Relaxed structures from a DFT study of the reaction O-AlMeCl* + O3 → O-AlCl(CH2-OOOH)* (oxidant's insertion; following O-H* + AlMe2Cl → O-AlMeCl* + CH4; the grafted Al is bonded to one O and one OH of the surface) on α-cristobalite SiO2(101) with 4.9 single silanols per nm²

They can include metastable forms and reference structures, such as a clean host or a free molecule. Learned potentials proposed many of the starting structures, and made any amorphous part.

A slab (AlCClH18O67Si32), relaxed in r2SCAN+rVV10 with the first 40 atoms held:
120
Lattice="12.8567 0 0 -2.0524 12.6918 0 0 0 25" pbc="T T F"
H 7.08 2.814 6
H 3.353 5.987 6
H -0.375 9.16 6
H 8.755 12.333 6
H 1.73 0.184 6.474
H 10.859 3.357 6.474
H 7.132 6.53 6.474
H 3.405 9.703 6.474
O 5.86 1.102 7.332
O 2.133 4.275 7.332
O 11.262 7.448 7.332
O 7.535 10.621 7.332
Si 6.589 2.542 7.355
Si 2.862 5.715 7.355
Si -0.866 8.888 7.355
Si 8.264 12.061 7.355
Si 2.254 0.294 7.843
O 9.266 0.518 7.774
Si 11.383 3.467 7.843
O 5.539 3.691 7.774
Si 7.656 6.64 7.843
O 1.812 6.864 7.774
Si 3.929 9.813 7.843
O 10.942 10.037 7.774
O 0 2.816 7.898
O 9.129 5.989 7.898
O 5.402 9.162 7.898
O 1.675 12.335 7.898
Si 5.232 0.017 8.345
O 2.383 1.84 8.29
Si 1.505 3.19 8.345
O 11.512 5.013 8.29
Si 10.634 6.363 8.345
O 7.785 8.186 8.29
Si 6.907 9.536 8.345
O 4.058 11.358 8.29
O 7.806 2.577 8.414
O 4.078 5.75 8.414
O 0.351 8.923 8.414
O 9.48 12.096 8.414
Si 1.646 8.062 8.848
Si 9.107 1.721 8.853
O 10.408 2.676 8.865
Si 5.377 4.892 8.855
O 6.679 5.849 8.863
O 2.952 9.016 8.864
Si 10.786 11.237 8.859
O -0.777 12.201 8.861
O 5.218 0.662 9.827
O 1.517 3.857 9.807
O 10.648 7.014 9.82
O 6.929 10.173 9.829
O 1.413 7.452 10.321
O 8.932 1.156 10.362
O 5.196 4.319 10.355
O 10.651 10.657 10.363
O 0.071 2.2 11.232
Si 0.839 3.626 11.245
O 9.179 5.374 11.242
Si 4.536 0.45 11.273
Si 9.976 6.786 11.263
O 5.456 8.538 11.262
Si 6.262 9.937 11.274
O 1.71 11.726 11.288
O 3.556 1.675 11.636
O -0.196 4.823 11.569
O 8.966 8.002 11.598
O 5.254 11.167 11.596
Si 1.916 7.677 11.841
Si 9.422 1.391 11.89
Si 5.662 4.547 11.892
Si -1.746 10.893 11.906
O 3.385 7.037 12.026
O 10.884 0.786 12.166
O 7.132 3.936 12.152
O 5.789 6.118 12.247
O 2.062 9.244 12.166
O -0.289 10.293 12.245
O -1.652 12.469 12.238
O 9.511 2.955 12.264
O 5.741 0.47 12.37
Si 12.441 1.157 12.382
O 2.005 3.683 12.357
Si 8.675 4.332 12.383
O 11.132 6.807 12.394
Si 4.902 7.463 12.352
O 7.414 9.97 12.41
Si 1.286 10.64 12.436
Si -0.406 5.933 12.735
Si 5.024 12.337 12.672
O 8.361 0.592 12.838
Si 3.309 2.819 12.77
O 4.607 3.783 12.847
O 0.874 6.917 12.823
Si 8.757 9.123 12.751
O 10.013 10.135 12.828
O -0.164 1.836 13.839
O 8.908 5.021 13.842
O 4.97 8.118 13.831
O 1.732 11.212 13.856
O -0.76 5.202 14.145
O 4.663 11.604 14.14
H 0.752 1.816 14.16
O 2.874 2.183 14.188
H 9.813 4.976 14.182
O 8.465 8.411 14.186
H -0.343 4.354 14.332
H 8.738 7.492 14.29
H 5.812 8.172 14.294
H 5.392 11.121 14.585
H 3.504 1.676 14.734
Al 2.964 11.398 15.049
O 6.975 10.861 15.532
H 3.636 9.043 15.756
Cl 4.85 0.639 15.998
O 6.489 8.894 16.283
C 3.407 9.969 16.287
O 7.18 9.931 16.38
H 4.295 10.273 16.856
H 2.623 9.76 17.017

A slab (AlCClH18O67Si32), relaxed in r2SCAN+rVV10 with the first 40 atoms held:
120
Lattice="12.8567 0 0 -2.0524 12.6918 0 0 0 25" pbc="T T F"
H 7.08 2.814 6
H 3.353 5.987 6
H -0.375 9.16 6
H 8.755 12.333 6
H 1.73 0.184 6.474
H 10.859 3.357 6.474
H 7.132 6.53 6.474
H 3.405 9.703 6.474
O 5.86 1.102 7.332
O 2.133 4.275 7.332
O 11.262 7.448 7.332
O 7.535 10.621 7.332
Si 6.589 2.542 7.355
Si 2.862 5.715 7.355
Si -0.866 8.888 7.355
Si 8.264 12.061 7.355
Si 2.254 0.294 7.843
O 9.266 0.518 7.774
Si 11.383 3.467 7.843
O 5.539 3.691 7.774
Si 7.656 6.64 7.843
O 1.812 6.864 7.774
Si 3.929 9.813 7.843
O 10.942 10.037 7.774
O 0 2.816 7.898
O 9.129 5.989 7.898
O 5.402 9.162 7.898
O 1.675 12.335 7.898
Si 5.232 0.017 8.345
O 2.383 1.84 8.29
Si 1.505 3.19 8.345
O 11.512 5.013 8.29
Si 10.634 6.363 8.345
O 7.785 8.186 8.29
Si 6.907 9.536 8.345
O 4.058 11.358 8.29
O 7.806 2.577 8.414
O 4.078 5.75 8.414
O 0.351 8.923 8.414
O 9.48 12.096 8.414
Si 1.645 8.062 8.847
Si 9.107 1.72 8.856
O 10.408 2.675 8.865
Si 5.376 4.894 8.856
O 6.68 5.848 8.864
O 2.953 9.014 8.865
Si 10.785 11.237 8.856
O -0.776 12.2 8.861
O 5.228 0.667 9.825
O 1.524 3.851 9.81
O 10.653 7.008 9.822
O 6.939 10.157 9.835
O 1.401 7.456 10.32
O 8.926 1.158 10.366
O 5.185 4.341 10.364
O 10.639 10.659 10.356
O 0.071 2.182 11.22
Si 0.846 3.605 11.245
O 9.202 5.347 11.24
O 1.74 11.687 11.243
Si 4.549 0.42 11.268
Si 9.988 6.766 11.266
O 5.473 8.512 11.264
Si 6.292 9.906 11.287
O 3.555 1.629 11.65
O -0.185 4.801 11.575
O 8.971 7.973 11.604
O 5.276 11.13 11.608
Si 1.911 7.662 11.84
Si 9.415 1.374 11.899
Si 5.65 4.539 11.904
Si -1.744 10.887 11.894
O 3.38 7.007 12.005
O 7.128 3.937 12.136
O 10.883 0.774 12.159
O 2.067 9.223 12.191
O -0.282 10.28 12.196
O -1.645 12.461 12.239
O 9.495 2.935 12.293
O 5.754 6.098 12.325
Si 4.889 7.461 12.349
O 5.752 0.435 12.368
Si 12.44 1.145 12.374
O 2.011 3.644 12.36
Si 8.67 4.321 12.384
O 11.147 6.786 12.391
O 7.442 9.928 12.42
Si 1.287 10.629 12.406
Si -0.398 5.909 12.741
Si 5.03 12.297 12.68
O 8.363 0.56 12.845
Si 3.311 2.778 12.776
O 4.609 3.743 12.85
O 0.884 6.894 12.829
Si 8.794 9.092 12.768
O 10.029 10.13 12.823
O -0.169 1.836 13.828
O 8.873 5.027 13.839
O 5.027 8.253 13.762
O 1.701 11.246 13.816
O 4.644 11.545 14.136
H 0.742 1.801 14.159
O 2.882 2.153 14.202
H 9.776 5.019 14.188
O -0.745 5.173 14.15
H 8.571 7.421 14.23
O 8.638 8.382 14.216
H -0.379 4.294 14.299
H 5.328 10.958 14.523
H 4.827 7.824 14.595
H 3.509 1.635 14.738
Al 2.931 11.359 15.021
O 6.962 10.683 15.443
H 2.983 8.897 15.682
Cl 4.872 0.584 16.008
C 3.186 9.839 16.2
O 7.276 9.758 16.255
O 6.502 8.784 16.36
H 4.198 9.781 16.614
H 2.503 9.887 17.051

A slab (AlCClH18O67Si32), relaxed in r2SCAN+rVV10 with the first 40 atoms held:
120
Lattice="12.8567 0 0 -2.0524 12.6918 0 0 0 25" pbc="T T F"
H 7.08 2.814 6
H 3.353 5.987 6
H -0.375 9.16 6
H 8.755 12.333 6
H 1.73 0.184 6.474
H 10.859 3.357 6.474
H 7.132 6.53 6.474
H 3.405 9.703 6.474
O 5.86 1.102 7.332
O 2.133 4.275 7.332
O 11.262 7.448 7.332
O 7.535 10.621 7.332
Si 6.589 2.542 7.355
Si 2.862 5.715 7.355
Si -0.866 8.888 7.355
Si 8.264 12.061 7.355
Si 2.254 0.294 7.843
O 9.266 0.518 7.774
Si 11.383 3.467 7.843
O 5.539 3.691 7.774
Si 7.656 6.64 7.843
O 1.812 6.864 7.774
Si 3.929 9.813 7.843
O 10.942 10.037 7.774
O 0 2.816 7.898
O 9.129 5.989 7.898
O 5.402 9.162 7.898
O 1.675 12.335 7.898
Si 5.232 0.017 8.345
O 2.383 1.84 8.29
Si 1.505 3.19 8.345
O 11.512 5.013 8.29
Si 10.634 6.363 8.345
O 7.785 8.186 8.29
Si 6.907 9.536 8.345
O 4.058 11.358 8.29
O 7.806 2.577 8.414
O 4.078 5.75 8.414
O 0.351 8.923 8.414
O 9.48 12.096 8.414
Si 1.645 8.064 8.842
Si 9.104 1.718 8.861
O 10.407 2.672 8.867
Si 5.374 4.895 8.856
O 6.683 5.843 8.865
O 2.954 9.014 8.865
Si 10.783 11.237 8.853
O -0.776 12.198 8.861
O 5.245 0.668 9.824
O 1.505 3.836 9.821
O 10.658 6.98 9.835
O 7.003 10.164 9.825
O 1.398 7.464 10.315
O 10.63 10.645 10.349
O 8.907 1.157 10.372
O 5.15 4.371 10.369
O 5.576 8.443 11.199
O 1.752 11.684 11.22
Si 4.581 0.405 11.271
O 0.084 2.18 11.275
Si 0.868 3.598 11.283
O 9.267 5.308 11.316
Si 10.046 6.729 11.302
Si 6.354 9.857 11.257
O 9.008 7.927 11.64
O 5.295 11.046 11.561
O 3.605 1.613 11.68
O -0.145 4.8 11.651
Si 1.966 7.679 11.81
Si 9.404 1.318 11.91
Si 5.665 4.529 11.896
O 3.439 7.024 11.909
Si -1.718 10.872 11.873
O 7.14 3.9 12.025
O 10.883 0.719 12.111
O -0.258 10.246 12.142
O 2.132 9.242 12.162
O -1.626 12.441 12.223
Si 4.937 7.453 12.311
O 5.791 0.369 12.364
Si 12.428 1.109 12.385
O 9.461 2.861 12.37
O 2.06 3.621 12.367
Si 8.665 4.265 12.408
O 5.783 6.077 12.38
O 11.216 6.778 12.412
O 7.475 9.879 12.421
Si 1.301 10.62 12.375
Si 5.046 12.19 12.656
O 8.378 0.447 12.845
Si 3.353 2.763 12.803
Si -0.305 5.938 12.802
O 0.968 6.935 12.834
Si 8.841 9.071 12.772
O 10.078 10.105 12.83
O 4.654 3.728 12.868
O 5.025 8.324 13.695
O 1.67 11.233 13.799
O -0.275 1.728 13.873
O 8.854 4.864 13.904
H 4.973 10.37 14.008
O 4.634 11.291 14.037
H 8.646 5.79 14.071
H 0.621 1.858 14.213
O 2.952 2.144 14.238
O 8.684 8.314 14.206
O -0.412 5.318 14.287
H 11.772 4.651 14.453
H 4.825 7.857 14.523
H 3.578 1.594 14.736
O 3.291 5.743 14.657
H 9.2 8.646 14.943
Al 2.934 11.254 14.975
H 2.849 8.776 15.438
O 3.684 5.837 15.849
Cl 5.05 0.475 15.95
O 4.496 6.785 16.12
C 3.112 9.642 16.056
H 4.124 9.501 16.446
H 2.435 9.646 16.914

A slab (AlCClH18O64Si32), relaxed in r2SCAN+rVV10 with the first 40 atoms held:
117
Lattice="12.8567 0 0 -2.0524 12.6918 0 0 0 25" pbc="T T F"
H 7.08 2.814 6
H 3.353 5.987 6
H -0.375 9.16 6
H 8.755 12.333 6
H 1.73 0.184 6.474
H 10.859 3.357 6.474
H 7.132 6.53 6.474
H 3.405 9.703 6.474
O 5.86 1.102 7.332
O 2.133 4.275 7.332
O 11.262 7.448 7.332
O 7.535 10.621 7.332
Si 6.589 2.542 7.355
Si 2.862 5.715 7.355
Si -0.866 8.888 7.355
Si 8.264 12.061 7.355
Si 2.254 0.294 7.843
O 9.266 0.518 7.774
Si 11.383 3.467 7.843
O 5.539 3.691 7.774
Si 7.656 6.64 7.843
O 1.812 6.864 7.774
Si 3.929 9.813 7.843
O 10.942 10.037 7.774
O 0 2.816 7.898
O 9.129 5.989 7.898
O 5.402 9.162 7.898
O 1.675 12.335 7.898
Si 5.232 0.017 8.345
O 2.383 1.84 8.29
Si 1.505 3.19 8.345
O 11.512 5.013 8.29
Si 10.634 6.363 8.345
O 7.785 8.186 8.29
Si 6.907 9.536 8.345
O 4.058 11.358 8.29
O 7.806 2.577 8.414
O 4.078 5.75 8.414
O 0.351 8.923 8.414
O 9.48 12.096 8.414
Si 9.105 1.718 8.857
O 10.407 2.674 8.866
Si 5.378 4.894 8.857
O 6.681 5.849 8.863
Si 1.65 8.064 8.85
O 2.953 9.02 8.863
Si 10.782 11.237 8.856
O -0.777 12.198 8.861
O 5.218 0.666 9.826
O 1.507 3.841 9.817
O 10.64 7.002 9.826
O 6.959 10.193 9.813
O 1.458 7.467 10.337
O 8.915 1.145 10.363
O 5.193 4.354 10.369
O 10.615 10.652 10.354
O 5.455 8.528 11.176
Si 6.257 9.932 11.228
Si 4.52 0.46 11.267
O 0.025 2.214 11.255
Si 0.82 3.627 11.256
O 9.19 5.354 11.267
Si 9.967 6.777 11.27
O 1.657 11.756 11.259
O 5.222 11.142 11.525
O 3.568 1.705 11.63
O -0.188 4.85 11.572
O 8.947 7.99 11.592
Si 9.376 1.355 11.905
Si 5.645 4.581 11.911
Si 1.917 7.73 11.869
Si 11.067 10.888 11.896
O 3.393 7.131 12.14
O 10.847 0.769 12.181
O 7.11 3.967 12.179
O 2.04 9.302 12.177
O -0.332 10.286 12.211
O -1.69 12.465 12.225
O 9.451 2.917 12.29
O 5.772 6.151 12.289
Si 4.935 7.525 12.348
O 5.722 0.442 12.37
Si 12.402 1.151 12.391
O 1.98 3.671 12.375
Si 8.663 4.32 12.41
O 11.125 6.821 12.399
O 7.382 9.965 12.387
Si 1.226 10.685 12.418
Si 4.983 12.267 12.648
Si -0.404 5.959 12.737
Si 8.72 9.114 12.74
O 8.319 0.524 12.835
Si 3.302 2.829 12.778
O 0.867 6.957 12.828
O 9.978 10.122 12.824
O 4.578 3.823 12.856
O 5.175 8.311 13.768
O 1.622 11.293 13.834
O -0.198 1.806 13.857
O 8.913 4.996 13.869
O 4.582 11.378 14.032
H 4.956 10.475 14.061
H 0.715 1.774 14.181
O 2.897 2.175 14.196
H 9.819 4.95 14.202
O -0.751 5.233 14.151
H 6.05 8.19 14.164
O 8.358 8.403 14.158
H -0.291 4.416 14.372
H 8.782 7.564 14.368
H 3.547 1.67 14.718
Al 2.886 11.364 15.014
H 3.159 8.903 15.639
Cl 5.03 0.643 15.879
C 3.105 9.845 16.19
H 4.004 9.917 16.809
H 2.257 9.765 16.876

A slab (AlCClH18O67Si32), relaxed in r2SCAN+rVV10 with the first 40 atoms held:
120
Lattice="12.8567 0 0 -2.0524 12.6918 0 0 0 25" pbc="T T F"
H 7.08 2.814 6
H 3.353 5.987 6
H -0.375 9.16 6
H 8.755 12.333 6
H 1.73 0.184 6.474
H 10.859 3.357 6.474
H 7.132 6.53 6.474
H 3.405 9.703 6.474
O 5.86 1.102 7.332
O 2.133 4.275 7.332
O 11.262 7.448 7.332
O 7.535 10.621 7.332
Si 6.589 2.542 7.355
Si 2.862 5.715 7.355
Si -0.866 8.888 7.355
Si 8.264 12.061 7.355
Si 2.254 0.294 7.843
O 9.266 0.518 7.774
Si 11.383 3.467 7.843
O 5.539 3.691 7.774
Si 7.656 6.64 7.843
O 1.812 6.864 7.774
Si 3.929 9.813 7.843
O 10.942 10.037 7.774
O 0 2.816 7.898
O 9.129 5.989 7.898
O 5.402 9.162 7.898
O 1.675 12.335 7.898
Si 5.232 0.017 8.345
O 2.383 1.84 8.29
Si 1.505 3.19 8.345
O 11.512 5.013 8.29
Si 10.634 6.363 8.345
O 7.785 8.186 8.29
Si 6.907 9.536 8.345
O 4.058 11.358 8.29
O 7.806 2.577 8.414
O 4.078 5.75 8.414
O 0.351 8.923 8.414
O 9.48 12.096 8.414
Si 1.641 8.06 8.843
Si 9.108 1.722 8.852
O 10.409 2.676 8.865
Si 5.377 4.894 8.859
O 6.681 5.848 8.862
O 2.951 9.012 8.866
Si 10.787 11.236 8.859
O -0.776 12.201 8.862
O 5.215 0.649 9.832
O 1.53 3.854 9.809
O 10.659 7.015 9.818
O 6.939 10.161 9.838
O 1.35 7.439 10.3
O 8.933 1.16 10.362
O 5.203 4.343 10.37
O 10.663 10.657 10.365
O 0.115 2.161 11.217
Si 0.863 3.597 11.247
O 9.213 5.349 11.229
O 5.47 8.503 11.235
Si 4.559 0.425 11.287
Si 10.003 6.763 11.263
Si 6.278 9.898 11.284
O 1.754 11.691 11.331
O -0.192 4.772 11.583
O 8.985 7.966 11.617
O 5.277 11.131 11.625
O 3.567 1.638 11.659
Si 1.914 7.624 11.801
Si 9.441 1.384 11.885
Si 5.668 4.554 11.911
O 3.384 6.968 11.867
Si -1.725 10.875 11.908
O 10.908 0.779 12.138
O 2.075 9.185 12.149
O 7.146 3.953 12.153
O -0.269 10.268 12.243
O 9.519 2.943 12.281
O 5.77 6.115 12.322
Si 4.857 7.451 12.32
O -1.631 12.446 12.261
O 5.78 0.467 12.365
Si 12.464 1.138 12.374
O 2.027 3.656 12.361
Si 8.693 4.328 12.383
O 11.164 6.783 12.388
O 7.425 9.912 12.431
Si 1.312 10.58 12.446
Si -0.387 5.893 12.739
Si 5.057 12.323 12.677
O 8.397 0.572 12.836
Si 3.329 2.793 12.782
O 0.908 6.86 12.817
Si 8.786 9.094 12.76
O 10.03 10.117 12.825
O 4.628 3.753 12.854
O 4.778 8.202 13.737
O -0.159 1.837 13.825
O 8.935 5.038 13.832
O 1.758 11.096 13.892
H 0.749 1.805 14.166
O 2.897 2.166 14.207
H 9.835 4.972 14.182
O -0.749 5.175 14.154
H 8.795 7.428 14.249
O 8.568 8.367 14.212
O 4.672 11.639 14.153
H -0.361 4.31 14.328
H 5.344 8.023 14.511
H 5.296 11.045 14.642
H 3.511 1.648 14.755
Al 3.011 11.355 15.037
H 7.195 8.489 15.509
H 3.501 8.897 15.751
O 6.371 8.128 15.903
Cl 4.735 0.483 16.115
O 5.143 10.13 16.094
C 3.744 9.874 16.18
O 5.959 9.124 16.824
H 3.423 9.919 17.223

A slab (AlCClH18O67Si32), relaxed in r2SCAN+rVV10 with the first 40 atoms held:
120
Lattice="12.8567 0 0 -2.0524 12.6918 0 0 0 25" pbc="T T F"
H 7.08 2.814 6
H 3.353 5.987 6
H -0.375 9.16 6
H 8.755 12.333 6
H 1.73 0.184 6.474
H 10.859 3.357 6.474
H 7.132 6.53 6.474
H 3.405 9.703 6.474
O 5.86 1.102 7.332
O 2.133 4.275 7.332
O 11.262 7.448 7.332
O 7.535 10.621 7.332
Si 6.589 2.542 7.355
Si 2.862 5.715 7.355
Si -0.866 8.888 7.355
Si 8.264 12.061 7.355
Si 2.254 0.294 7.843
O 9.266 0.518 7.774
Si 11.383 3.467 7.843
O 5.539 3.691 7.774
Si 7.656 6.64 7.843
O 1.812 6.864 7.774
Si 3.929 9.813 7.843
O 10.942 10.037 7.774
O 0 2.816 7.898
O 9.129 5.989 7.898
O 5.402 9.162 7.898
O 1.675 12.335 7.898
Si 5.232 0.017 8.345
O 2.383 1.84 8.29
Si 1.505 3.19 8.345
O 11.512 5.013 8.29
Si 10.634 6.363 8.345
O 7.785 8.186 8.29
Si 6.907 9.536 8.345
O 4.058 11.358 8.29
O 7.806 2.577 8.414
O 4.078 5.75 8.414
O 0.351 8.923 8.414
O 9.48 12.096 8.414
Si 1.644 8.063 8.844
Si 9.105 1.717 8.862
O 10.407 2.673 8.864
Si 5.378 4.896 8.857
O 6.681 5.849 8.864
O 2.954 9.012 8.867
Si 10.784 11.238 8.855
O -0.775 12.199 8.861
O 5.225 0.66 9.826
O 1.527 3.839 9.818
O 10.65 7.003 9.824
O 6.968 10.162 9.826
O 1.389 7.461 10.319
O 8.912 1.156 10.369
O 5.187 4.378 10.379
O 10.632 10.66 10.355
O 0.064 2.166 11.22
O 9.218 5.327 11.247
O 5.449 8.545 11.241
Si 4.574 0.426 11.283
Si 0.845 3.584 11.251
Si 9.987 6.754 11.27
Si 6.289 9.939 11.262
O 1.736 11.7 11.279
O 5.279 11.16 11.549
O -0.182 4.787 11.579
O 8.964 7.954 11.613
O 3.579 1.641 11.655
Si 1.894 7.662 11.836
Si 9.377 1.345 11.914
Si 5.647 4.574 11.922
Si 11.089 10.879 11.898
O 3.372 7.026 11.993
O 10.862 0.762 12.147
O 7.12 3.978 12.161
O 2.055 9.221 12.205
O -0.301 10.274 12.196
O 9.462 2.909 12.311
Si 4.874 7.492 12.32
O -1.667 12.449 12.259
O 5.765 0.435 12.382
Si 12.412 1.135 12.373
O 2 3.617 12.378
Si 8.676 4.314 12.4
O 5.742 6.138 12.362
O 11.152 6.78 12.392
O 7.414 9.909 12.418
Si 1.263 10.625 12.409
Si -0.399 5.894 12.742
Si 5.02 12.226 12.745
Si 3.324 2.783 12.783
O 0.883 6.885 12.831
Si 8.765 9.076 12.774
O 10.008 10.108 12.817
O 8.347 0.525 12.862
O 4.597 3.78 12.857
O -0.206 1.839 13.824
O 8.899 5.025 13.849
O 4.974 8.202 13.812
H 5.03 9.171 13.842
O 1.658 11.196 13.855
O 4.627 11.394 14.075
H 0.692 1.776 14.18
O 2.931 2.151 14.219
H 9.793 4.978 14.213
O -0.736 5.161 14.155
O 8.549 8.381 14.216
H -0.391 4.271 14.289
H 8.694 7.433 14.303
H 3.567 1.664 14.763
Al 3.054 11.493 14.807
H 5.895 7.493 15.001
H 2.913 8.891 15.318
O 6.322 7.132 15.832
C 2.953 9.675 16.076
Cl 4.868 0.422 16.15
H 2.013 10.01 16.519
H 4.705 9.041 16.666
O 5.891 7.911 16.802
O 3.969 9.668 16.935

A slab (AlCClH18O67Si32), relaxed in r2SCAN+rVV10 with the first 40 atoms held:
120
Lattice="12.8567 0 0 -2.0524 12.6918 0 0 0 25" pbc="T T F"
H 7.08 2.814 6
H 3.353 5.987 6
H -0.375 9.16 6
H 8.755 12.333 6
H 1.73 0.184 6.474
H 10.859 3.357 6.474
H 7.132 6.53 6.474
H 3.405 9.703 6.474
O 5.86 1.102 7.332
O 2.133 4.275 7.332
O 11.262 7.448 7.332
O 7.535 10.621 7.332
Si 6.589 2.542 7.355
Si 2.862 5.715 7.355
Si -0.866 8.888 7.355
Si 8.264 12.061 7.355
Si 2.254 0.294 7.843
O 9.266 0.518 7.774
Si 11.383 3.467 7.843
O 5.539 3.691 7.774
Si 7.656 6.64 7.843
O 1.812 6.864 7.774
Si 3.929 9.813 7.843
O 10.942 10.037 7.774
O 0 2.816 7.898
O 9.129 5.989 7.898
O 5.402 9.162 7.898
O 1.675 12.335 7.898
Si 5.232 0.017 8.345
O 2.383 1.84 8.29
Si 1.505 3.19 8.345
O 11.512 5.013 8.29
Si 10.634 6.363 8.345
O 7.785 8.186 8.29
Si 6.907 9.536 8.345
O 4.058 11.358 8.29
O 7.806 2.577 8.414
O 4.078 5.75 8.414
O 0.351 8.923 8.414
O 9.48 12.096 8.414
Si 1.645 8.063 8.842
Si 9.105 1.718 8.86
O 10.408 2.672 8.867
Si 5.376 4.896 8.86
O 6.684 5.843 8.863
O 2.953 9.014 8.866
Si 10.782 11.238 8.853
O -0.776 12.198 8.861
O 5.243 0.663 9.828
O 1.521 3.83 9.824
O 10.644 6.98 9.838
O 6.999 10.17 9.821
O 1.393 7.447 10.308
O 10.614 10.66 10.35
O 8.91 1.155 10.371
O 5.165 4.386 10.381
O 0.057 2.161 11.227
O 5.553 8.441 11.165
Si 6.331 9.856 11.244
O 1.696 11.706 11.208
Si 4.557 0.409 11.265
Si 0.853 3.571 11.263
O 9.246 5.289 11.284
Si 10.001 6.726 11.294
O 5.268 11.049 11.534
O -0.165 4.775 11.619
O 8.975 7.923 11.647
O 3.602 1.637 11.665
Si 1.928 7.687 11.812
Si 9.38 1.322 11.916
Si 5.636 4.576 11.923
Si 11.091 10.87 11.886
O 3.396 7.035 11.963
O 7.105 3.946 12.114
O 2.084 9.256 12.12
O 10.862 0.747 12.154
O -0.302 10.249 12.151
Si 4.9 7.5 12.315
O -1.658 12.441 12.252
O 5.755 0.348 12.374
Si 12.417 1.121 12.377
O 9.428 2.87 12.362
O 2.007 3.592 12.389
Si 8.646 4.285 12.414
O 5.749 6.126 12.385
O 11.17 6.749 12.414
O 7.433 9.877 12.419
Si 1.255 10.629 12.356
Si 5.021 12.177 12.645
O 8.345 0.446 12.836
Si 3.336 2.769 12.801
Si -0.348 5.916 12.751
O 0.91 6.933 12.819
Si 8.795 9.061 12.797
O 10.021 10.109 12.82
O 4.601 3.773 12.867
O 4.956 8.4 13.676
O -0.207 1.818 13.831
O 1.647 11.238 13.777
O 8.782 4.987 13.874
H 4.959 10.327 13.953
O 4.613 11.252 14.018
H 0.688 1.748 14.195
O 2.95 2.122 14.231
O -0.54 5.252 14.229
H -0.309 4.321 14.33
H 9.659 5.046 14.268
H 8.311 7.524 14.343
H 4.178 8.293 14.29
O 8.689 8.404 14.266
H 3.594 1.607 14.741
Al 2.918 11.253 14.93
O 2.796 8.531 15.118
H 0.912 6.638 15.354
O 2.631 7.189 15.842
Cl 5.052 0.407 15.994
C 2.929 9.594 16.038
O 1.287 7.049 16.155
H 3.811 9.46 16.674
H 2.036 9.646 16.674

A slab (AlCClH18O67Si32), relaxed in r2SCAN+rVV10 with the first 40 atoms held:
120
Lattice="12.8567 0 0 -2.0524 12.6918 0 0 0 25" pbc="T T F"
H 7.08 2.814 6
H 3.353 5.987 6
H -0.375 9.16 6
H 8.755 12.333 6
H 1.73 0.184 6.474
H 10.859 3.357 6.474
H 7.132 6.53 6.474
H 3.405 9.703 6.474
O 5.86 1.102 7.332
O 2.133 4.275 7.332
O 11.262 7.448 7.332
O 7.535 10.621 7.332
Si 6.589 2.542 7.355
Si 2.862 5.715 7.355
Si -0.866 8.888 7.355
Si 8.264 12.061 7.355
Si 2.254 0.294 7.843
O 9.266 0.518 7.774
Si 11.383 3.467 7.843
O 5.539 3.691 7.774
Si 7.656 6.64 7.843
O 1.812 6.864 7.774
Si 3.929 9.813 7.843
O 10.942 10.037 7.774
O 0 2.816 7.898
O 9.129 5.989 7.898
O 5.402 9.162 7.898
O 1.675 12.335 7.898
Si 5.232 0.017 8.345
O 2.383 1.84 8.29
Si 1.505 3.19 8.345
O 11.512 5.013 8.29
Si 10.634 6.363 8.345
O 7.785 8.186 8.29
Si 6.907 9.536 8.345
O 4.058 11.358 8.29
O 7.806 2.577 8.414
O 4.078 5.75 8.414
O 0.351 8.923 8.414
O 9.48 12.096 8.414
Si 1.645 8.062 8.845
Si 9.107 1.72 8.853
O 10.408 2.676 8.865
Si 5.377 4.892 8.855
O 6.68 5.848 8.863
O 2.952 9.015 8.866
Si 10.786 11.237 8.859
O -0.777 12.201 8.861
O 5.224 0.657 9.829
O 1.529 3.85 9.811
O 10.631 7.013 9.825
O 6.936 10.188 9.82
O 1.4 7.443 10.313
O 8.929 1.153 10.36
O 5.192 4.324 10.357
O 10.66 10.656 10.364
O 0.089 2.172 11.218
Si 0.855 3.599 11.247
O 5.504 8.501 11.204
Si 4.556 0.426 11.279
O 9.211 5.344 11.256
Si 9.99 6.765 11.281
Si 6.275 9.921 11.262
O 1.742 11.695 11.288
O -0.183 4.79 11.577
O 5.243 11.125 11.602
O 3.564 1.639 11.65
O 8.967 7.957 11.666
Si 1.925 7.647 11.827
Si 9.425 1.366 11.889
Si 5.664 4.536 11.894
Si -1.729 10.882 11.907
O 3.399 7.005 11.982
O 10.894 0.766 12.142
O 7.137 3.925 12.136
O 2.075 9.209 12.171
O -0.27 10.281 12.239
O 9.507 2.925 12.285
O 5.779 6.1 12.281
Si 4.913 7.462 12.307
O -1.636 12.455 12.252
O 5.762 0.45 12.374
Si 12.447 1.14 12.372
O 2.016 3.646 12.366
Si 8.679 4.309 12.391
O 11.167 6.79 12.389
O 7.44 9.98 12.382
Si 1.307 10.612 12.433
Si -0.384 5.902 12.739
Si 5.035 12.297 12.684
O 8.378 0.548 12.831
Si 3.323 2.787 12.779
O 4.617 3.755 12.848
O 0.906 6.878 12.824
Si 8.765 9.128 12.768
O 10.036 10.118 12.829
O 5.091 8.279 13.685
O -0.173 1.837 13.825
O 8.885 4.997 13.853
O 1.763 11.167 13.859
O 4.682 11.572 14.146
H 0.732 1.796 14.168
O 2.903 2.157 14.206
H 9.786 4.977 14.202
O -0.733 5.176 14.153
O 8.455 8.506 14.245
H -0.365 4.299 14.308
H 8.558 7.555 14.36
H 4.71 8.098 14.553
H 5.401 10.99 14.6
H 3.527 1.639 14.744
Al 3.036 11.364 15.007
H 6.818 9.428 15.064
O 6.338 10.195 15.447
Cl 4.824 0.522 16.07
H 2.494 9.105 16.063
O 4.46 8.953 16.206
C 3.292 9.831 16.266
O 5.633 9.625 16.606
H 3.172 10.128 17.313
